Calculated properties

PbGe2C [P3m1], under an applied pressure of 4 GPa
functional: SCAN
average DOS within approximately ±0.2 eV of the Fermi level: 0.426 states/eV per atom
average Fermi velocity: 7.807 10⁵ m/s

SnAuLa [P63mc], lattice fixed to that of LaAuGe
functional: DFT (PBEsol)
remark: doubtful
average DOS within approximately ±0.2 eV of the Fermi level: 0.321 states/eV per atom